Simulation summary

When a (0001) film of V3Ru2Fe2 (about 12 Å thick (on the ordered crystal's own axes), with Cu for the outermost Fe) is calculated with PBEsol+DMFT, the long-time d-shell moment in the paramagnet (maximum over sites) is 1.109 μ_B, the largest equal-time local magnetic moment of any d shell is 2.055 μ_B and the quasi-particle mass in units of the bare band mass is 1.790.
When tetragonal MoNi9Al2 (space group P4/mmm, #123) is calculated with AM05, the electronic density of states near the Fermi level (within about 0.4 eV) is 0.673 states/eV per atom.
We ran GGA-PBEsol on Ga substituting for Si in SiO2 (space group Pnnm) (1 in 16) and found that its calculated largest E_g near the Fermi energy is 5.338 eV and its calculated E_gap (HOMO-LUMO) is 0.000 eV. Experiment gives undoped SiO2 (amorphous, fused silica) a band gap of 8.9 eV.
When a tetragonal CaLa(110) slab (space group P4/nmm, #129) (10.5 Å film) is calculated with r2SCAN meta-GGA, the vacuum work function is 2.7 eV.
When rhombohedral Ba2RuAlO6 (space group R-3m, #166) is calculated with r²SCAN+D3(BJ) (remark: not the ground state), the calculated largest E_g near the Fermi energy is 0.756 eV and the calculated E_gap (HOMO-LUMO) is 0.756 eV.
We ran BEEF-vdW on Bi replacing S (Bi_S) (4-fold site) in orthorhombic Fe2AgS3 (space group Cmce, #64) (1 in 12) and found that its electronic density of states near the Fermi level (within about 0.4 eV) is 0.795 states/eV per atom, its spin polarisation near the Fermi level is -15.99 %, its cell spin magnetic moment is 26.1 μ_B and its largest atomic spin magnetic moment is 3.143 μ_B.
When a tetragonal Ni5Cu(110) slab (space group P4/mmm, #123) (3.5 Å film) is calculated with GGA-PBEsol (remark: doubtful), the spin polarisation near the Fermi level is -79.98 %.
We ran r2SCAN meta-GGA on a film, in (100) orientation, of Nb2Se (about 14 Å thick) and found that its electronic density of states near the Fermi level (within about 0.2 eV) is 0.465 states/eV per atom.
We ran GGA-PBEsol on Sr2PdGa3 (space group P-6m2) and found that its elastic constant C33 is 47.56 GPa, its elastic constant C44 is 26.01 GPa, its Voigt-Reuss-Hill Poisson ratio ν_VRH is 0.281, its polycrystalline P-wave velocity is 3.880 km/s, its isotropic aggregate V_S is 2.142 km/s and its Θ_D (elastic) is 244.6 K.
We ran r²SCAN+SOC on the (101) surface of PdTl2 (space group I4/mcm) (4.4 Å film) (remark: doubtful: it includes the strain energy of another functional's geometry) and found that its surface formation energy is 0.6 J m-2.
When orthorhombic ordered In0.5Ga0.5As (space group Pmm2, #25) is calculated with r²SCAN+SOC, the calculated largest E_g near the Fermi energy is 0.215 eV and the calculated E_gap (HOMO-LUMO) is 0.215 eV. Measurements on In0.5Ga0.5As (alloy) find a band gap of 0.8 eV (polycrystal, 100 K, direct, n = 5e16 to 2.5e18 cm-3, photoconductivity).
We ran GGA-PBEsol on phi-AgIn2 (space group I4/mcm) (remark: doubtful: the k-mesh, or the interpolation on it, may be too coarse) and found that its lattice constant a is 6.771 angstrom and its lattice constant c is 5.697 angstrom. In the lab, it shows a = 6.883, c = 5.615 Å (CuAl2 type).
We ran r²SCAN+D3(BJ) on rhombohedral InGaSSe (space group R3m, #160) and found that its lattice constant a is 3.799 angstrom and its lattice constant c is 48.64 angstrom.
We ran r2SCAN meta-GGA on Al2GeSe (space group Pmmm) and found that its density is 4.514 g/cm^3, its mean NN distance is 2.641 angstrom and its mean separation ⟨d⟩ between aluminum and its 6 closest neighbors is 2.668 angstrom.
We ran PET-OMat-S+D3(BJ) (machine-learned potential) on Cd replacing Ti (Cd_Ti) in 1T-TiS2 (1 in 9) and found that its substitution energy E_sub is 4.7 eV.
When I replacing Se (I_Se) in trigonal Fr3TeSe (space group P3, #143) (1 in 6) is calculated with GGA-PBEsol, the lattice constant a is 9.825 angstrom, the lattice constant c is 5.740 angstrom, the average nearest-neighbor distance at the doped site is 3.113 angstrom and the relative variation of the volume per atom is -0.196 %.
We ran rMS-RPBEl on a neutral P-on-Sb antisite (site 2 of 2) in Al7P2As3Sb2 (space group R3m) (56-atom cell, from the pure elements) (remark: doubtful: it includes the strain energy of another functional's geometry) and found that its defect formation enthalpy ΔH_f is -1.4 eV.
When a neutral vacant Ga site (Va_Ga) (site 2 of 4) in trigonal In2Ga2SSe3 (space group P3m1, #156) (48-atom cell, from the pure elements) is calculated with MACE-MPA-0+D3(BJ) (machine-learned potential), the defect formation enthalpy ΔH_f is 2.1 eV.
We ran PET-OMat-S (machine-learned potential) on In replacing Mg (In_Mg) (site 4 of 4) in monoclinic ordered MgSe0.5Te0.5 (space group Cm, #8) (1 in 16) and found that its substitution energy E_sub is 2.0 eV.
When Cd replacing Bi (Cd_Bi) in tetragonal USbBi (space group P4/nmm, #129) (1 in 8) is calculated with SOGGA11, the electronic density of states near the Fermi level (within about 0.4 eV) is 2.157 states/eV per atom, the cell spin magnetic moment is 0.005 μ_B and the largest atomic spin magnetic moment is 1.964 μ_B.
We ran HSE06 hybrid DFT on a neutral In-on-La antisite defect (In_La) (next to 2 In and 10 La) in cubic La7In (space group Fm-3m, #225) (32-atom cell, La-rich) (remark: doubtful: it includes the strain energy of another functional's geometry) and found that its defect formation enthalpy ΔH_f is 0.2 eV.
We ran HSE12s on a cubic SrCaSi(110) slab (space group F-43m, #216) (5.2 Å film) and found that its ionisation energy is 3.0 eV.
We ran HSE06 hybrid DFT on trigonal Pt4SSe2Te5 (space group P3m1, #156) and found that its electronic density of states near the Fermi level (within about 0.4 eV) is 0.270 states/eV per atom.
We ran BEEF-vdW on a film, in (110) orientation, of Y2NiZn (about 10 Å thick, with Cu for the outermost Y) and found that its vacuum work function is 4.3 eV.